First-principles data

With r²SCAN+rVV10, we obtain for a surface O atom (bonded to Mo of the adsorbate; 2.1 Å above the adsorbate-free surface's top heavy atom) beside reacted MoF6 (split into F4MoO (with O from the slab, on O and Ti) and 2 × F (on Ti)) on bare r-TiO2(110) (rutile phase) (areal coverage of 0.87 per square nanometer) (remark: other products may be lower) a bond length between surface O and adsorbate Mo of 1.67 Å.